Simulation summary

1. platinum gold antimonide PtAuSb₂ (P3̄m1): DFT-HSE06 DOS near E_F (about ±0.2 eV) 0.320 states/eV per atom, mean carrier speed at the Fermi energy 8.457 10⁵ m/s
2. Sc₃SiS₂ (Immm): r2SCAN+D3(BJ) DOS near E_F (about ±0.2 eV) 0.287 states/eV per atom
3. AgCu₃Au₃In intermetallic (P6̄m2): LDA (VWN) DOS near E_F (about ±0.2 eV) 0.235 states/eV per atom
4. Lu₂TeS (R3m): SCAN+rVV10 DOS near E_F (about ±0.2 eV) 0.145 states/eV per atom, energy difference ΔE with respect to the R3̄m phase -37.14 meV/atom
5. MnSiN₂ (P6₃/mmc), keeping the MnCN₂ lattice: DFT-HSE06 DOS near E_F (about ±0.2 eV) 0.236 states/eV per atom, maximum spin magnetic moment on a single atom 3.998 μ_B
6. CrFe₃ intermetallic (Pm3̄n): DFT-HSE06 (remark: doubtful) DOS near E_F (about ±0.2 eV) 0.413 states/eV per atom, spin polarization P close to the Fermi level -25.18 %, maximum spin magnetic moment on a single atom 3.354 μ_B
7. YNi4SnAl2 (R-3m), on the lattice of YNi4GaAl2: optB88-vdW DOS near E_F (about ±0.2 eV) 0.574 states/eV per atom
8. Ga3AlNAs3 (P3m1): DFT-HSE06 DOS near E_F (about ±0.2 eV) 0.047 states/eV per atom